DFT results

compound  symmetry  system  theory  nearest-neighbour V–Sb distance, charge state 0 [angstrom]  off-center distance of the V dopant, charge state 0 [angstrom]  nearest-neighbour V–Sb distance, charge state -1 [angstrom]  off-center distance of the V dopant, charge state -1 [angstrom]
GaAlSb2  No. 115  vanadium dopant on a gallium site, alloy with an ordered atomic arrangement  r2SCAN+rVV10  2.67  0.05  2.68  0.18